Calculated properties

Within DFT (PBEsol), Ga4ZnP4S (R3m) is found to have a lowest zone-centre optic mode frequency (negative when imaginary) of 54.60 1/cm, a one-third of the trace of the high-frequency dielectric tensor of 9.696, a direction-averaged lattice contribution to the thermal conductivity at room temperature of 37.65 W m⁻¹ K⁻¹, a phonon thermal conductivity perpendicular to the c-axis at room temperature of 39.98 W m⁻¹ K⁻¹, a Tr(κL)/3 at room temperature with zero isotopic mass variance of 39.83 W m⁻¹ K⁻¹ and a long-wavelength index of refraction (isotropic average) of 3.114.

Within hybrid DFT (HSE06), brookite titania (Pbca) (+2.25% shear strain between [100] and [001]) is found to have a lowest zone-centre optic mode frequency (negative when imaginary) of 118.4 1/cm.

ordered CuIn0.5Ga0.5Se2 (I-42m) was studied in SevenNet-l3i5 (machine-learned potential), where its lowest zone-centre optic mode frequency (negative when imaginary) equals 54.68 1/cm.

Al2RhNi (P4/mmm) was studied in DFT (PBEsol), where its lowest zone-centre optic mode frequency (negative when imaginary) equals 126.5 1/cm.

Within DFT (PBEsol), Cd2Hg3STe4 (R3m) is found to have a lowest zone-centre optic mode frequency (negative when imaginary) of 16.98 1/cm.

CuGeP2 (I-42d) was studied in HSE12, where its lowest zone-centre optic mode frequency (negative when imaginary) equals 99.06 1/cm.

Within PET-OMAD-S (machine-learned potential), orthorhombic NiGe (Pnma) (-2% uniaxial strain along [001]) is found to have a lowest zone-centre optic mode frequency (negative when imaginary) of 105.8 1/cm.

Within DFT (PBEsol), SnGeSiO6 (P312) is found to have a lowest zone-centre optic mode frequency (negative when imaginary) of 200.2 1/cm, a one-third of the trace of the high-frequency dielectric tensor of 4.265, a long-wavelength index of refraction (isotropic average) of 2.065 and a birefringence (ne − no) of -0.030.

Within DFT (PBEsol), AlGa6YN8 (P-42m) is found to have a lowest zone-centre optic mode frequency (negative when imaginary) of 116.1 1/cm, a one-third of the trace of the high-frequency dielectric tensor of 6.198, a direction-averaged lattice contribution to the thermal conductivity at room temperature of 35.93 W m⁻¹ K⁻¹, a phonon thermal conductivity perpendicular to the c-axis at room temperature of 39.85 W m⁻¹ K⁻¹, a c-axis lattice thermal conductivity at room temperature of 28.08 W m⁻¹ K⁻¹ and a Tr(κL)/3 at room temperature with zero isotopic mass variance of 37.50 W m⁻¹ K⁻¹.

Within DFT (PBEsol), ordered Ta0.5Nb0.5SiC2 (P3m1) (-3% biaxial strain in the (10-10) plane) is found to have a lowest zone-centre optic mode frequency (negative when imaginary) of 55.45 1/cm.

HfRuIrAl (F-43m) (on the lattice of TiRuIrAl) was studied in DFT (PBEsol), where its lowest zone-centre optic mode frequency (negative when imaginary) equals 205.4 1/cm.

Bi3Al3Cd2ZnS3 (Cm) was studied in SevenNet-0 (machine-learned potential), where its lowest zone-centre optic mode frequency (negative when imaginary) equals 38.10 1/cm.

Rb2BaSn2Te4 (C2/m) was studied in DFT (PBEsol), where its lowest zone-centre optic mode frequency (negative when imaginary) equals 35.77 1/cm.

NaCdCl3 (Pm-3m) was studied in CHGNet 0.3.0 (machine-learned potential), where its lowest zone-centre optic mode frequency (negative when imaginary) equals -94.44 1/cm.

Within DFT (PBEsol), BiMgAu (P3m1) is found to have a lowest zone-centre optic mode frequency (negative when imaginary) of 41.04 1/cm.

HfSSe (P3m1) (at 1.5 GPa) was studied in HSE06+D3(BJ), where its lowest zone-centre optic mode frequency (negative when imaginary) equals 28.19 1/cm.

Ga6P5As (Pmm2) was studied in DFT (r2SCAN), where its lowest zone-centre optic mode frequency (negative when imaginary) equals 70.67 1/cm, its direction-averaged lattice contribution to the thermal conductivity at room temperature equals 51.61 W m⁻¹ K⁻¹ and its Tr(κL)/3 at room temperature with zero isotopic mass variance equals 53.94 W m⁻¹ K⁻¹.

Zn2RuLa3 (P4/mmm) was studied in DFT (PBEsol), where its lowest zone-centre optic mode frequency (negative when imaginary) equals 42.84 1/cm.

Within PET-OMat-S (machine-learned potential), ordered Sr0.5Ca0.5Mn2Ge2 (Cmmm) is found to have a lowest zone-centre optic mode frequency (negative when imaginary) of 73.27 1/cm.

Within DFT (PBEsol), Zn7S2Se2Te3 (R3m) is found to have a lowest zone-centre optic mode frequency (negative when imaginary) of 25.46 1/cm, a direction-averaged lattice contribution to the thermal conductivity at room temperature of 7.698 W m⁻¹ K⁻¹, a phonon thermal conductivity perpendicular to the c-axis at room temperature of 8.228 W m⁻¹ K⁻¹, a c-axis lattice thermal conductivity at room temperature of 6.637 W m⁻¹ K⁻¹ and a Tr(κL)/3 at room temperature with zero isotopic mass variance of 7.934 W m⁻¹ K⁻¹.

MnAgO2 (C2/m) (-2% biaxial strain in the (100) plane) was studied in DFT (PBEsol) (remark: not the ground state), where its lowest zone-centre optic mode frequency (negative when imaginary) equals 76.76 1/cm.

Within SevenNet-0 (machine-learned potential), Ba2AlNbO6 (Fm-3m) is found to have a lowest zone-centre optic mode frequency (negative when imaginary) of 124.9 1/cm.

InGa3N2As2 (P3m1) was studied in hybrid DFT (HSE06), where its lowest zone-centre optic mode frequency (negative when imaginary) equals 35.09 1/cm.

Within DFT (PBEsol), Ca3PdAs4 (Immm) (on the lattice of Sr3PdAs4) is found to have a lowest zone-centre optic mode frequency (negative when imaginary) of 34.62 1/cm.